Calculated properties

At the r2SCAN+rVV10 level, the etch step (*Si)GeH3 + H(g) → *Si• + GeH4(g) (H• breaking the last Ge-Si back bond, from the Ge side; once the site has reacted with 2 H2) on H/Si$_{0.5}$Ge$_{0.5}$(100)-(2×1) at a coverage of one H on each dimer atom (reacting Ge (initial bonds H 1.53, H 1.53, H 1.54, Si 2.40 Å, 2.40 Å bond broken), 1.22 nm² cell area) (remark: may include the relief of strain in an etched pit; one random arrangement of the alloy) shows a ΔZPE of reaction (isolated reactants to isolated products) of 0.15 eV.